Computed values

| compound | space group | case | functional | remark | result |
|---|---|---|---|---|---|
| O vacancy near the a-Al$_{2}$O$_{3}$/ZnO(11$\bar{2}$0) interface | - | 3.8 Å into the ZnO from interface 1, total charge 0, reaction: the O vacancy + H2 → 2 H on its cations | RPBE + transition-state theory with a kT/h prefactor | one path at one site in one model; not checked against measurements | log10 of the zero-point-corrected forward rate per second (at 125 °C) 10.2; log10 of the zero-point-corrected forward rate per second (at 400 °C) 11.6; log10 of the zero-point-corrected reverse rate per second (at 125 °C) -3.0; log10 of the zero-point-corrected reverse rate per second (at 400 °C) 3.7 |
| amorphous In-Ga oxide (In:Ga = 1:5) | - | Ga atom (neighbours O at 1.82, 1.87 and 1.87 Å; H at 1.53 Å; nearest metal Ga at 3.13 Å; 1.53 Å from the defect) at interstitial H (charge -1; as H on metal; nearest metals Ga at 1.5 Å, In at 2.2 Å, Ga at 2.7 Å, Ga at 3.1 Å and Ga at 3.2 Å) | r2SCAN | not checked against measurements; a learned potential made the glass; usually not the lowest form at this charge; without the cell's charged background, about 0.2 eV higher per unit of positive charge; with the core hole its sign may differ | initial-state Ga 1s binding-energy shift (relative to its element's mean in the defect-free film) 0.08 eV; initial-state Ga 1s binding-energy shift (relative to the same atom without the defect) -0.14 eV |
| Zr replacing Si near the interface of (100)-oriented orthorhombic Hf$_{0.5}$Zr$_{0.5}$O$_{2}$ on amorphous SiO$_{2}$ | - | 1.1 Å into the amorphous SiO2 from interface 1, at a site bonded to 4 O | HISS | one site in one model; involves a charge at which the stack's own anions bond to each other; the same calculation in HSE06 missed its lab check | transition level above valence band of orthorhombic Hf0.5Zr0.5O2 (+2/0) 1.85 eV |
| cobalt metal | Fm$\bar{3}$m | Al impurity on the (111) surface, unreconstructed, with the B step (close-packed, with a triangular microfacet), on the vicinal (332) surface with terraces 11.3 Å wide, one Al per 7.3 Å of step, with Al in place of a top-layer Co atom at the step's foot | PBEsol | converged only to about 0.04 eV | change in the work function from the clean surface's 0.03 eV |
| breaking of the In-P bond in a cluster model of InP, In(OH)$_{2}$(H$_{2}$O)-PH$_{2}$, on reaction with HF in the aqueous phase | - | 1 further explicit water, etchant at 1 mol/L, a path on which the metal first binds the new group | ωB97M-V/C-PCM//B3LYP-D4 | this method missed its lab check; includes the metal's uptake of water; the metal may hold too few waters | Gibbs energy of the product complex relative to the separated reactants (25 °C) 3.6 kJ/mol |
| zinc-blende GaP | F-43m | S on P's site next to Zn on Ga's site, charge 0, atom: P with 1 Zn at 2.33 Å and 3 Ga at 2.33 to 2.35 Å, 2.3 Å from the defect | PBEsol ΔSCF on r2SCAN geometries | such values missed their lab check, which had only other elements; one k-point can split like atoms by about 0.3 eV | core-level P 2p binding-energy shift (relative to the perfect crystal) -0.27 eV |
| LaCl3(10-10) | - | ligand transfer Cl* + HCOOH → HCOO* + HCl, which hands HCOO to a top La atom (originally bonded to 8 Cl), 1.96 nm² cell | RPBE//r2SCAN+rVV10 | not checked against measurements | adsorption energy before reaction (negative if bound) -0.48 eV; reaction energy (from the separated reactants to the separated products) -0.16 eV; reaction energy (from the separated reactants to the adsorbed products, before desorption) -0.13 eV; desorption energy of the gaseous product -0.04 eV |
| Ni at the Σ17 (410)[001] symmetric tilt grain boundary in fcc Cu | - | most stable site, one solute atom per 0.79 nm² | r2SCAN | - | shortest Ni-Cu distance from the solute 2.46 Å; Bader charge of the Ni solute -0.07 e; Voronoi volume of the Ni solute 11.2 Å³ |
| Cu(iPr-amd) adsorbed on Al-terminated θ-CuAl2(001) precovered with 1.1 iPr-amd per nm² | - | 1.83 nm² cell, iPr-amd: N,N'-diisopropylacetamidinate | r2SCAN+rVV10//rev-vdW-DF2 | the same calculation in rev-vdW-DF2 missed its lab check on clean surfaces | adsorption energy (negative if bound) -4.78 eV; change in adsorption energy from the clean surface (positive if weaker) -0.10 eV |
| perovskite (SrZrO$_{3}$)_8 containing 1 Zr-site Nb and 1 O-site N | - | lowest arrangement found, stress-free, space group P1, pseudocubic axes a ≤ b ≤ c | PBEsol on r2SCAN+rVV10 geometries | this method missed its lab check | optical permittivity along a 4.81; optical permittivity along b 4.83; optical permittivity along c 4.98 |
| AbbA BaaB AbbA BaaB-stacked 4-layer GaSe | - | sites lettered from the bottom, anions in capitals | r2SCAN+rVV10 | not checked against measurements | mean electrostatic potential at layer 2's atoms minus layer 1's (from the bottom) 7.6 mV; electron transfer upward from layer 1 to layer 2 -0.04 ×10¹² cm⁻²; mean electrostatic potential at layer 3's atoms minus layer 2's (from the bottom) 0.0 mV; electron transfer upward from layer 2 to layer 3 0.00 ×10¹² cm⁻²; mean electrostatic potential at layer 4's atoms minus layer 3's (from the bottom) -7.6 mV; electron transfer upward from layer 3 to layer 4 0.04 ×10¹² cm⁻² |
| Al(C2H5)3 adsorbed on Al-terminated Al3Ti(110) precovered with 7.1 CH3 per nm² | - | 1.4 nm² cell | r2SCAN+rVV10//rev-vdW-DF2 | the layer has a lower arrangement that the search missed; the search may have missed a lower arrangement of the layer; the layer is metastable; a rough estimate, and no saddle; the path's top lies elsewhere | energy to press the molecule through the layer, relative to the gas 0.67 eV |
| PbF$_{2}$(111) in the β phase | - | reaction Pb* + 2 F* + 2 HCl(g) → Pb vacancy + PbCl2(g) + 2 HF(g) at a top Pb atom (originally bonded to 7 F), 1.35 nm² cell | rev-vdW-DF2//r2SCAN+rVV10 | r2SCAN+rVV10 missed its lab check on which materials etch; may include a rearrangement of the surface; the vacancy's form may be peculiar to r2SCAN+rVV10 | overall reaction energy per atom removed 2.54 eV |
| SiO$_{2}$/GaN(1$\bar{1}$00) | - | Ga atom (bonded to 3 N at 1.93 to 1.96 Å; 1.9 Å from the defect's centre; 4.4 Å into the GaN from the interface) (the lower in binding energy of 2 such) at an N vacancy (charge +1; 3.4 Å into the GaN from the interface) in a stack | HSE06 ΔSCF | atoms' shifts narrowly missed their lab check; one small model of the interface | core-level Ga 2p binding-energy shift (relative to the mean line inside the GaN without the defect) 0.56 eV |
| Ga-Zn-O in the amorphous phase (Ga:Zn at. ratio 1:5) | - | H atom (neighbours Zn at 1.67 Å (which has 2 O), Ga at 1.79 Å (4 O); nearest O at 2.55 and 2.56 Å) at an O vacancy with one H 2.5 Å away (charge -1; as H on metal; the missing O was bonded to 1 Ga and 3 Zn; the metals nearest to the vacant site are Ga at 1.6 Å, Zn at 1.6 Å, Zn at 1.7 Å, Zn at 2.5 Å and Ga at 3.2 Å) | r2SCAN | such values missed their lab check, which had only other elements; a learned potential made the glass; metals trap two of the electrons, and in HSE06 such forms are almost never as stable as charge +1 | quadrupole coupling C_Q of ²H 0.069 MHz; field-gradient asymmetry η 0.24 |
| polar orthorhombic hafnium(IV) oxide | Pca2$_{1}$ | Ta$_{Hf}$-Zr$_{Hf}$ complex, charge -1, spin 1, about C1 symmetry, nucleus: O with 2 Hf at 2.03 to 2.10 Å and 1 Zr at 2.16 Å, 3.56 Å from the atom with the most spin | r2SCAN on HSE06 geometries | the electron may be partly the host's own | quadrupole coupling eQVzz/h of ¹⁷O 1.50 MHz; net spin on the atom (in its Voronoi cell) 0.030 electrons |
| rock salt GaN with Mg on 4.17% of the cation sites and Sn on 4.17% of the cation sites | - | stress-free, one quasi-random Ga44Mg2Sn2N48 cell | LDA | not checked against measurements | lattice constant a 4.205 Å |
| the aqueous cleavage of the Ge-Ge bond of GeH2(GeH3)-GeH3 (a cluster model of germanium) by water | - | no further explicit waters, etchant at 1 mol/L, direct path with no adduct | B3LYP-D4/C-PCM | this method missed its lab check; ωB97M-V's barriers for Ge and SiGe are far above those from measured etch rates | Gibbs energy rise at 25 °C (between the two points that set ωB97M-V's barrier) 201.9 kJ/mol |
| aqueous conversion of [Mo(C4H3O6)(OH)(H2O)2] (octahedral, triplet, ligand bound by 1 alcohol O and 2 carboxyl O, protonated at alcohol O) to [MoO(C4H4O6)(H2O)3] (octahedral, singlet, ligand bound by 1 alcohol O and 1 carboxyl O, protonated at alcohol O and carboxyl O) | - | balanced by liquid water; ligand, in any protonation state: L-tartrate | PBE0-D3(BJ)/SMD//B3LYP-D4 with no outer waters | not checked against measurements | standard Gibbs energy change at 25 °C 31.0 kJ/mol |
| rock-salt MgO with 2 Li in place of Mg and 2 F in place of O in a 16 f.u. cell | - | lowest arrangement found, stress-free, space group Fmmm, pseudocubic axes a ≤ b ≤ c | PBEsol on r2SCAN+rVV10 geometries | this method missed its lab check | optical permittivity along a 3.01; optical permittivity along b 3.02; optical permittivity along c 3.02 |
| GaN(0001) at an Cl coverage of 3/4 relative to the outermost Ga atoms | - | one impact of a neutral 25 eV Ar atom, incident along the normal, aimed at a point 0.1 Å from the highest atom, which is Cl, on a line that passes 0.13 Å from Cl 2.1 Å above the top and 0.40 Å from Ga at the top, slab at 0 K, at the moment of the greatest force on the projectile | PBEsol on r2SCAN geometries | not checked against measurements; one trajectory, not a mean | potential energy (relative to the slab at rest and the projectile far away) 12.57 eV |
| elementary step CoH(PF$_{3}$)$_{2}$* → Co(PF$_{3}$)$_{2}$* + H* at the Co/Si-terminated (110) surface of CoSi$_{2}$ | - | - | optB88-vdW//rev-vdW-DF2 | the same calculation in rev-vdW-DF2 missed its lab check | activation barrier from the adsorbed reactant 0.34 eV |
| elemental silicon | - | In$_{Si}$-Pt$_{Si}$ complex, charge 0, spin 1/2, about Cs symmetry, nucleus: In with 3 Si at 2.54 to 2.55 Å and 1 Pt at 2.63 Å, part of the defect, 3.95 Å from the atom with the most spin | PBEsol on HSE06 geometries | - | net spin on the atom (in its Voronoi cell) 0.016 electrons |
| wurtzite ZnO co-doped with Na (4.17% of cation sites) and In (4.17% of cation sites) | - | stress-free, one quasi-random Zn44Na2In2O48 cell, lowest unconstrained path found for polarization reversal in 48 formula units | HSE06 on r2SCAN+rVV10 geometries | not checked against measurements | switching barrier 49.5 meV per formula unit |
| the transition state of the gas-phase ligand exchange GeH3CH2CH3 + Zn(C2H5)2 → GeH2(CH2CH3)2 + ZnH(C2H5) | - | singlet path | ωB97X-D3(BJ) | - | Ge-H distance (breaking bond) 1.89 Å; Ge-H Mayer bond order (breaking bond) 0.28; Zn-C distance (breaking bond) 2.13 Å; Zn-C Mayer bond order (breaking bond) 0.56; Ge-C distance (forming bond) 2.42 Å; Ge-C Mayer bond order (forming bond) 0.43 |
| clean C54 TiSi$_{2}$(001) surface | - | surface Ti atom (bonded to 6 Si, and to N, O and C of the adsorbate; level with the adsorbate-free surface's top heavy atom) beside reacted Co(CO)3(NO) (split into C3CoO3 (on Si and Ti), N (on Si and Ti) and O (on Si and Ti)), coverage 0.64 per nm² | r2SCAN ΔSCF on r2SCAN+rVV10 geometries | its lab check passed, but had no case like this; the thin slab distorts; the surface is metastable, as it has a lower form; other products may be lower | core-level Ti 2p3/2 binding-energy shift (relative to the substrate's own line) 0.72 eV; initial-state part of the Ti 2p3/2 shift (relative to the substrate's own line) 1.04 eV; final-state (screening) part of the Ti 2p3/2 shift (relative to the substrate's own line) -0.32 eV |
| the gas-phase dissociation ScCl2(NMe2)⁺ → ScCl2⁺ + NMe2 | - | - | ωB97M-V//ωB97X-D3(BJ) | not checked against measurements | dissociation energy at 0 K 2.75 eV |
| tungsten mononitride | Pm$\bar{3}$m | Cd$_{N}$, rich limits set by the pure elements or spontaneous vacancies, ignoring other compounds | RPBE on r2SCAN geometries | not checked against measurements | solution energy (W-rich, Cd from bulk Cd) 4.70 eV; solution energy (N-rich, Cd from bulk Cd) 5.17 eV |
| rutile (titanium(IV) oxide) | - | titanium-site vanadium, net spin 0 μB at charge +1 and 1 μB at charge 0 | HISS | depends on the cell's size; from an extrapolated curve; such barriers missed their lab check, and real ones can be far lower | classical capture barrier from the configuration-coordinate curves (electron capture at charge +1) 0.19 eV |
| magnesium monoxide | - | Ga$_{Mg}$-V$_{Mg}$ complex, charge +1, spin 1, about C2v symmetry, nucleus: O with 5 Mg at 2.14 to 2.23 Å, with the most spin, mean of 2 alike | HSE06 | - | isotropic ¹⁷O hyperfine coupling a -23.0 MHz; axial ¹⁷O hyperfine coupling b (A∥ = a + 2b) -59.1 MHz; quadrupole coupling eQVzz/h of ¹⁷O -14.9 MHz; field-gradient asymmetry η 0.00; net spin on the atom (in its Voronoi cell) 0.799 electrons; net s spin on the atom (in its PAW sphere) 0.012 electrons |
| indium cluster containing 3 atoms, supported on rhodium(111) | - | lowest form found, unreacted with the surface | PBEsol | the same calculation in r2SCAN+rVV10 missed its lab check | binding energy per atom against isolated adatoms (positive if bound) 0.07 eV; energy to detach one atom as an isolated adatom 0.14 eV; binding energy per atom against free atoms (positive if bound) 3.77 eV |
| fluorinated ($\bar{1}$11) surface of monoclinic ZrO$_{2}$ (18.0 F per nm²) | - | etch step HF(g) → F (on 1 Zr) + H (on 1 O), with the surface's Zr-F and Zr-F formed, and O-Zr and Zr-F parted (HF splitting its H-F bond, starting over Zr and O), 1.33 nm² cell | rev-vdW-DF2//r2SCAN+rVV10 | not checked against measurements; the surface is metastable, as it has a lower form | adsorption energy before reaction (negative if bound) -0.62 eV; reaction energy (from the separated reactants to the product) 0.18 eV |